First-principles data

- Si(100)(2×1)-H, one H atop each dimer atom, etch step H2O2(g) → H2O (near the surface, with no covalent bond to it) + O (on its neighbour Si and a further Si), with the surface's Si-Si parted (the first reaction of H2O2 near the Si-Si back bond of (*Ge)(*Si)(*SiH)SiH; Ge in place of one of the site's Si neighbours), surface unit cell of 1.18 nm²: r2SCAN+rVV10 difference in zero-point energy between the transition state and the adsorbed state (TS minus adsorbed) -0.06 eV, ZPE correction to ETS (referenced to separated reactants) -0.03 eV, ΔZPE_ads (before reaction) 0.03 eV, zero-point contribution to the reaction energy, referenced to the separated reactants and taken to the product 0.05 eV
- α-quartz SiO2(0001) with 9.7 geminal silanols per nm², reaction O-H* + HfCl4 → O-HfCl3* + HCl (first ligand exchange), surface cell area 1.44 nm²: r2SCAN+rVV10 ZPE shift of the forward reaction barrier, from the adsorbed state -0.13 eV, zero-point vibrational energy (ZPVE) correction to the TS energy, relative to the separated reactants -0.10 eV, zero-point vibrational energy (ZPVE) correction to the adsorption energy of the reactant before it reacts 0.02 eV, ΔE_ZPE of the overall reaction, from separated reactants to separated products -0.13 eV